DFT results

| Crystal | Symmetry | Functional | Magnetic moment [μB per atom] |
|---|---|---|---|
| CoCu5AgBe3 | P4mm | r2SCAN meta-GGA | 0.0 |
| trigonal CsNa2Mo3O6 | No. 164 | r2SCAN+U | 0.0 |
| trigonal SiS2F12 | No. 147 | r2SCAN+rVV10 | 0.0 |
| rhombohedral Ba4AgHgSnSb | No. 160 | r2SCAN+rVV10 | 0.0 |